Simulation summary

| crystal | system | functional | remark | result |
|---|---|---|---|---|
| bare amorphous HfO2 | recoil ejection of O from the surface, kick along the outward normal to the O atom, which has 4 O-Hf bonds to the surface and lies 2.20 Å below the highest atom, 1.19 nm² cell at 0 K, one trajectory after a recoil of 11.48 eV | r²SCAN molecular dynamics | a learned potential made the glass | restoring force on the oxygen atom at t = 48.05 fs 1.01 eV/Å; restoring force on the oxygen atom at t = 61.43 fs 0.48 eV/Å; restoring force on the oxygen atom at t = 73.87 fs 0.27 eV/Å |
| rearranged form of fluorinated β-Ga2O3(010), with terminal F and bridging F | recoil ejection of O from the surface, kick 50° from the outward normal at a random open azimuth to the O atom, which has 3 O-Ga bonds to the surface and lies 1.75 Å below the highest atom, 1.37 nm² cell at 0 K, one trajectory after a recoil of 12.45 eV | r²SCAN molecular dynamics | - | restoring force on the oxygen atom at t = 6.87 fs 3.21 eV/Å; restoring force on the oxygen atom at t = 14.79 fs 2.66 eV/Å; restoring force on the oxygen atom at t = 25.26 fs 0.79 eV/Å; restoring force on the oxygen atom at t = 36.03 fs 1.10 eV/Å; restoring force on the oxygen atom at t = 48.69 fs 0.80 eV/Å; restoring force on the oxygen atom at t = 66.17 fs 0.32 eV/Å |